We ran DFT-PBEsol on hexagonal K2PbZnAs2 (space group P-6m2) and found that its cell volume per atom is 30.8 Å³ per atom.
We ran rVV10 on ottemannite tin sesquisulfide (biaxially strained by +2% in the (010) plane) and found that its me* is 0.81 m_e.
When 2H-tungsten diselenide (space group P6_3/mmc) ((0001) biaxial strain, ε∥ = +2%, ε⊥ = 0) is calculated with GFN1-xTB (tight binding), the lowest ω_opt(Γ) (< 0 if imaginary) is 21.08 cm^-1.
When WFeCu2Sb2 (space group P4mm) (+4.5% uniaxial strain along [110]) is calculated with DFT-PBE, the calculated Eg is 0.00 eV.